First-principles data

Hg$_2$SnSe$_4$ [I$\bar{4}$, No. 82] / r²SCAN with spin-orbit coupling / E$_{inv}$ (r2SCAN, negative for inverted bands) 0.58 eV
CaMgOsH6 [F-43m], element: H / PET-MAD, harmonic (on a structure that the potential relaxed and DFT didn't) / wavenumber of the lowest-lying q = 0 optical phonon computed with an ML potential (negative for an unstable mode) 133 cm-1 / highest Γ-point phonon frequency without LO-TO splitting (machine-learning potential) 2018 cm-1 / lowest phonon frequency at cell-doubling wavevectors from a machine-learning potential (negative if imaginary) 72 cm-1 / most negative phonon frequency (MLIP, 0 if no imaginary modes) 0 cm-1 / highest phonon frequency from a machine-learned interatomic potential 2037 cm-1 / MLIP-predicted mean phonon wavenumber 790 cm-1
Ti$_3$CO [P3m1, No. 156] / DFT (r2SCAN) / calculated energy band gap 0.00 eV
Y$_2$BeO$_4$ [Pnma, No. 62] / DD-r²SCANH with spin-orbit coupling / calculated energy band gap 7.11 eV
Pt$_4$Sn$_3$Sb$_2$Se$_3$ [R3, No. 146] / hybrid DFT (HSE06) / calculated direct gap E$_g$^dir 0.81 eV
SeI$_3$Br$_2$ [Pmm2, No. 25] / r²SCAN+rVV10 / density 4.17 g/cc / E$_{coh}$ 1.61 eV per atom / DOS at the Fermi level 0.112 per eV per atom
SrCuAs [P6$_3$/mmc, No. 194] / DFT (r2SCAN) / dω/dP of the highest-frequency Γ-point mode 6.48 cm⁻¹ per GPa / mode Grüneisen parameter of the highest-frequency zone-center phonon 2.03 / dω/dP of the highest Raman-active mode 6.48 cm⁻¹ per GPa / minimum Grüneisen parameter of zone-center modes above 50 cm⁻¹ 0.04 / bulk modulus from hydrostatic compression 62 GPa / maximum phonon frequency ω$_{max}$ at the Gamma point (no NAC) 199 cm-1
AlB$_2$ [P6/mmm, No. 191] / DFT (PBEsol) / Allen–Dynes logarithmic average frequency 47.7 meV / defect-free London length λ$_L$ 26 nm / ξ$_0$ (clean limit) 969 nm / Fermi-surface variation of the superconducting energy gap Δ 106 % / electron–phonon coupling constant times mean square phonon energy 1473 meV²